| compound | case | method | remark | lower bound on the uptake rate on Mo(110) relative to that on SiO₂ at 250 °C, as log10 | lower bound on the uptake rate on Mo(110) relative to that on SiO₂ at 350 °C, as log10 | upper limit of log10 of the uptake rate on Mo(110) over that on SiO₂ at 250 °C | upper limit of log10 of the uptake rate on Mo(110) over that on SiO₂ at 350 °C |
|---|---|---|---|---|---|---|---|
| bare Mo(110) versus amorphous SiO2 with 4.1 OH per nm² | initial uptake of (1-ethyl-1,4-cyclohexadiene)(ethylbenzene)ruthenium with no inhibitor, precursor at 10 Pa | transition-state theory on optB88-vdW//r2SCAN+rVV10 (no better than guessing on published processes) | r2SCAN+rVV10 missed its lab check on sticking probabilities; first steps on ideal surfaces, not a film's selectivity; one patch of a glass that a learned potential made; the limits are for a further step that takes 1 s or no time; the reference surface relaxed to a lower form; the slab has a lower form; this approach missed its lab check on selectivity; uptake on Mo(110) may be too high; uptake on SiO2 is rough | 0.0 | 0.0 | 4.6 | 5.8 |